{"formula": "vacuum-separated Hf₀.₅Zr₀.₅O₂ (100) slab containing 6 cation planes and constructed from the nonpolar orthorhombic structure (space group Pbcn)", "case": "(hkl) in the 4.9 × 5.7 × 5.2 Å cell setting, Hf/Zr ordered in alternate planes, in-plane εxx = εyy = -3%, no adsorbates", "xc": "r2SCAN+rVV10", "remark": "not checked against measurements; it may have no barrier to the lower form; only metastable", "surface energy (mean of both faces, relative to the equally strained crystal) [J/m²]": 2.3, "energy relative to the bulk monoclinic (P21/c) phase without strain [meV per cation]": 826.7, "energy above the lowest structure found for this film [meV per cation]": 184, "magnitude of the difference between its faces' vacuum levels [eV]": 0.27}